Simulation summary

InGaZnO4 in the amorphous state, In atom (neighbours O at 2.07, 2.16, 2.18, 2.19, 2.33 and 2.36 Å; nearest metal Ga at 3.15 Å; 3.94 Å from the defect) at an O vacancy with one H 2.5 Å away (charge 0; as H on metal; the missing O was bonded to 2 In and 2 Zn; the metals nearest to the vacant site are In at 2.3 Å, Zn at 2.4 Å, Zn at 2.4 Å, In at 2.8 Å and Zn at 2.9 Å) by LAK on r2SCAN geometries (remark: not checked against measurements; a learned potential made the glass; it may ionize in a larger cell; the isotropic part lacks core polarization; this form is never the stable one in HSE06) -> ¹¹⁵In Fermi contact hyperfine coupling 186 MHz, principal hyperfine parameter Aii of ¹¹⁵In (smallest in magnitude) 184 MHz, ¹¹⁵In hyperfine coupling tensor principal component (intermediate in magnitude) 185 MHz, ¹¹⁵In HFCC (largest-magnitude principal component) 188 MHz
amorphous In-Ga-Zn oxide (In:Ga:Zn = 4:1:1), In atom (neighbours O at 2.07, 2.11, 2.13, 2.17, 2.19 and 2.47 Å; nearest metal In at 3.23 Å; 5.08 Å from the defect) at an O vacancy with one H 2.0 Å away (charge 0; as H on metal; the missing O was bonded to 3 In and 1 Zn; the metals nearest to the vacant site are In at 1.9 Å, Ga at 1.9 Å, In at 2.5 Å, In at 3.0 Å and Zn at 3.0 Å) by HSE06 on r2SCAN geometries (remark: not checked against measurements; a learned potential made the glass; the structure isn't a minimum in HSE06; it may ionize in a larger cell; this method's Ga and In couplings were 30 to 70% too small in two measured radicals; the isotropic part lacks core polarization; this form is never the stable one in HSE06) -> ¹¹⁵In Fermi contact hyperfine coupling 32.0 MHz, principal hyperfine parameter Aii of ¹¹⁵In (smallest in magnitude) 31.3 MHz, ¹¹⁵In hyperfine coupling tensor principal component (intermediate in magnitude) 31.6 MHz, ¹¹⁵In HFCC (largest-magnitude principal component) 33.0 MHz
a-InGaZnO (In:Ga:Zn = 10:1:1), In atom (neighbours O at 2.10, 2.11, 2.13, 2.14 and 2.26 Å; nearest metal In at 3.15 Å; 4.48 Å from the defect) at an O vacancy (charge +1; the missing O was bonded to 2 In and 1 Ga; nearest metals In at 1.8 Å, In at 2.2 Å, Ga at 2.8 Å, In at 3.2 Å and In at 3.5 Å) by DFT-r2SCAN (remark: not checked against measurements; a learned potential made the glass; it may ionize in a larger cell; this method's Ga and In couplings were 30 to 70% too small in two measured radicals; the isotropic part lacks core polarization; this form is never the stable one in HSE06) -> ¹¹⁵In Fermi contact hyperfine coupling 76.2 MHz, principal hyperfine parameter Aii of ¹¹⁵In (smallest in magnitude) 73.7 MHz, ¹¹⁵In hyperfine coupling tensor principal component (intermediate in magnitude) 73.8 MHz, ¹¹⁵In HFCC (largest-magnitude principal component) 80.9 MHz
amorphous In-Zn oxide (In:Zn = 5:1), In atom (neighbours O at 2.03, 2.04, 2.11, 2.24 and 2.44 Å; nearest metal In at 3.00 Å; 3.77 Å from the defect) at an O vacancy holding one H (charge 0; as H on metal; the missing O was bonded to 4 In; nearest metals In at 1.8 Å, In at 2.4 Å, In at 2.7 Å, In at 2.7 Å and Zn at 3.4 Å) by HSE06 on r2SCAN geometries (remark: not checked against measurements; a learned potential made the glass; it may ionize in a larger cell; this method's Ga and In couplings were 30 to 70% too small in two measured radicals; the isotropic part lacks core polarization; this form is never the stable one in HSE06) -> ¹¹⁵In Fermi contact hyperfine coupling 69.2 MHz, principal hyperfine parameter Aii of ¹¹⁵In (smallest in magnitude) 55.1 MHz, ¹¹⁵In hyperfine coupling tensor principal component (intermediate in magnitude) 58.3 MHz, ¹¹⁵In HFCC (largest-magnitude principal component) 94.1 MHz
amorphous In-Ga oxide (In:Ga = 2:1), In atom (neighbours O at 2.13, 2.14, 2.17, 2.20, 2.24 and 2.62 Å; nearest metal Ga at 3.01 Å; 4.86 Å from the defect) at an O vacancy holding one H (charge 0; as H on metal; the missing O was bonded to 2 In and 2 Ga; nearest metals Ga at 1.9 Å, Ga at 2.1 Å, In at 2.2 Å, In at 2.6 Å and Ga at 3.4 Å) by HSE06 on r2SCAN geometries (remark: not checked against measurements; a learned potential made the glass; the structure isn't a minimum in HSE06; it may ionize in a larger cell; this method's Ga and In couplings were 30 to 70% too small in two measured radicals; the isotropic part lacks core polarization; this form is never the stable one in HSE06) -> ¹¹⁵In Fermi contact hyperfine coupling 147 MHz, principal hyperfine parameter Aii of ¹¹⁵In (smallest in magnitude) 144 MHz, ¹¹⁵In hyperfine coupling tensor principal component (intermediate in magnitude) 144 MHz, ¹¹⁵In HFCC (largest-magnitude principal component) 152 MHz
amorphous In-Zn oxide (In:Zn = 2:1), In atom (neighbours O at 2.02, 2.10 and 2.30 Å; H at 1.90 Å; nearest metal In at 3.06 Å; 1.77 Å from the defect) at an O vacancy holding one H (charge 0; as H on metal; the missing O was bonded to 3 In; nearest metals In at 1.8 Å, In at 2.3 Å, In at 2.3 Å, Zn at 3.1 Å and In at 3.5 Å) by DFT-r2SCAN (remark: not checked against measurements; a learned potential made the glass; it may ionize in a larger cell; this method's Ga and In couplings were 30 to 70% too small in two measured radicals; the isotropic part lacks core polarization; this form is never the stable one in HSE06) -> ¹¹⁵In Fermi contact hyperfine coupling 787 MHz, principal hyperfine parameter Aii of ¹¹⁵In (smallest in magnitude) 724 MHz, ¹¹⁵In hyperfine coupling tensor principal component (intermediate in magnitude) 734 MHz, ¹¹⁵In HFCC (largest-magnitude principal component) 904 MHz
amorphous In-Ga oxide (In:Ga = 1:2), In atom (neighbours O at 2.04, 2.04, 2.07 and 2.17 Å; nearest metal Ga at 3.10 Å; 4.2 Å from the defect) at an O vacancy holding one H (charge 0; as H on metal; the missing O was bonded to 1 In and 2 Ga; nearest metals Ga at 1.8 Å, In at 2.2 Å, Ga at 2.3 Å, Ga at 3.3 Å and Ga at 3.7 Å) by LAK on r2SCAN geometries (remark: not checked against measurements; a learned potential made the glass; the isotropic part lacks core polarization; this form is never the stable one in HSE06) -> ¹¹⁵In Fermi contact hyperfine coupling 50.8 MHz, principal hyperfine parameter Aii of ¹¹⁵In (smallest in magnitude) 49.7 MHz, ¹¹⁵In hyperfine coupling tensor principal component (intermediate in magnitude) 49.7 MHz, ¹¹⁵In HFCC (largest-magnitude principal component) 53.0 MHz
amorphous In-Ga-Zn oxide (In:Ga:Zn = 2:3:1), In atom (neighbours O at 2.09, 2.10, 2.11 and 2.25 Å; nearest metal Ga at 3.24 Å; 2.02 Å from the defect) with the most spin in its sphere at an O vacancy with one H 3.0 Å away (charge 0; as H on metal; the missing O was bonded to 2 In, 1 Ga and 1 Zn; the metals nearest to the vacant site are In at 1.9 Å, In at 2.0 Å, In at 2.6 Å, In at 2.9 Å and In at 3.4 Å) by DFT-r2SCAN (remark: not checked against measurements; a learned potential made the glass; the structure isn't a minimum in HSE06; this method's Ga and In couplings were 30 to 70% too small in two measured radicals; the isotropic part lacks core polarization; this form is never the stable one in HSE06) -> ¹¹⁵In Fermi contact hyperfine coupling 1986 MHz, principal hyperfine parameter Aii of ¹¹⁵In (smallest in magnitude) 1937 MHz, ¹¹⁵In hyperfine coupling tensor principal component (intermediate in magnitude) 1942 MHz, ¹¹⁵In HFCC (largest-magnitude principal component) 2079 MHz
a-InGaZnO (In:Ga:Zn = 2:1:2), In atom (neighbours O at 2.10, 2.10, 2.12 and 2.13 Å; nearest metal Zn at 2.77 Å; 2.32 Å from the defect) with the most spin in its sphere at an O vacancy holding one H (charge 0; as H on metal; the missing O was bonded to 2 In and 1 Zn; nearest metals Zn at 1.8 Å, In at 2.2 Å, In at 2.3 Å, Zn at 2.9 Å and Ga at 3.5 Å) by DFT-r2SCAN (remark: not checked against measurements; a learned potential made the glass; it may ionize in a larger cell; this method's Ga and In couplings were 30 to 70% too small in two measured radicals; the isotropic part lacks core polarization; this form is never the stable one in HSE06) -> ¹¹⁵In Fermi contact hyperfine coupling 2280 MHz, principal hyperfine parameter Aii of ¹¹⁵In (smallest in magnitude) 2210 MHz, ¹¹⁵In hyperfine coupling tensor principal component (intermediate in magnitude) 2220 MHz, ¹¹⁵In HFCC (largest-magnitude principal component) 2409 MHz